Calculated properties

Calculations on Ti2Ge (P63/mmc) with PBEsol yield a formation energy of -0.64 eV per atom.
Calculations on Pd8Si2S (P-1) with HSE06 yield a density of states within about 0.4 eV of the Fermi level of 0.306 states/eV per atom.
Calculations on a (001) slab of TiSiO4 (P-421m) (t_film = 17.1 Å) with HSE06 yield a theoretical smallest direct gap of 3.335 eV.
With r2SCAN, we obtain for a (110) slab of Sc8RuCu2 (C2/m) (t_film = 13.4 Å) a surface energy of 1.58 J/m².